DFT results

O vacancy near the interface of SiO2 on polar 4H-SiC surfaces, 5.3 Å into the amorphous SiO2 from interface 2, the C face, (000-1), of 4H-SiC against SiO2, at a site bonded to 2 Si
functional: HSE
remark: one site in one model; this method missed its lab check
transition level above valence band of 4H-SiC (+2/0): 0.47 eV
transition level below conduction band of 4H-SiC (+2/0): 2.67 eV
transition level above valence band of amorphous SiO2 (+2/0): 2.62 eV
transition level below conduction band of amorphous SiO2 (+2/0): 4.85 eV